DFT results

When ClCu6GaO8 (space group Fm-3m, #225) is calculated with DFT (r2SCAN), the NN Cu–O separation is 1.88 angstrom, the NN Ga–O separation is 2.16 angstrom and the NN Cu–Cl separation is 3.17 angstrom.

We ran r²SCAN+rVV10 on Fr2O2S2U (space group C2/m, #12) and found that its NN U–O separation is 1.83 angstrom, its NN U–S separation is 2.73 angstrom and its NN Fr–O separation is 3.09 angstrom.

We ran DFT (r2SCAN) on NiV7 (space group I4/mmm, #139) and found that its NN V–V separation is 2.52 angstrom and its NN V–Ni separation is 2.56 angstrom.

We ran DFT (r2SCAN) on Sc6NiBi2 (space group P-62m) and found that its NN Sc–Ni separation is 2.66 angstrom and its NN Sc–Bi separation is 3.08 angstrom.

We ran DFT (r2SCAN) on Au6BaSi2 (space group P4/mmm, #123) and found that its NN Au–Si separation is 2.37 angstrom and its NN Ba–Au separation is 3.27 angstrom.

When C12H8CoN10 (space group C2/m, #12) is calculated with r²SCAN+rVV10, the NN C–H separation is 1.08 angstrom, the NN C–N separation is 1.17 angstrom, the NN N–N separation is 1.32 angstrom and the NN Co–N separation is 1.92 angstrom.

We ran DFT (r2SCAN) on GeMnTm (space group P-62m, #189) and found that its NN Mn–Ge separation is 2.63 angstrom and its NN Tm–Ge separation is 2.89 angstrom.

We ran DFT (r2SCAN) on MgGa2 (space group P63/mmc) and found that its NN Ga–Ga separation is 2.58 angstrom and its NN Mg–Ga separation is 2.82 angstrom.